DFT (PBEsol) run on perovskite phase of PbTiO3, (110) film at +2% biaxial strain, space group P1, pseudocubic axes a ≤ b, single domain at 0 K and fixed strain (remark: the same calculation in r2SCAN+rVV10 missed its lab check; the cell is polar, so this may be a frozen ferroelectric's response; r2SCAN+rVV10 missed a lab check of how strain shifts anatase's soft mode) finished: polarization induced by 1 MV/cm (normal to the film, in the softer sense) = 6.66 μC/cm², energy density stored at 1 MV/cm (normal to the film, in the softer sense) = 3.39 J/cm³
DFT (PBEsol) run on 8-formula-unit SrTiO3 perovskite supercell with 4 Ba substituted for Sr, one quasi-random cell, (111) film clamped to the lattice of SrRuO3, space group Cc, pseudocubic axes a ≤ b ≤ c, single domain at 0 K and fixed strain (remark: the same calculation in r2SCAN+rVV10 missed its lab check; for one orientation of the dopants; seems to include a switch that may be irreversible; the cell is polar, so this may be a frozen ferroelectric's response; r2SCAN+rVV10 missed a lab check of how strain shifts anatase's soft mode; omits the quantum motion that keeps real SrTiO3 non-polar) finished: polarization induced by 1 MV/cm (normal to the film, in the softer sense) = 58.68 μC/cm², energy density stored at 1 MV/cm (normal to the film, in the softer sense) = 2.58 J/cm³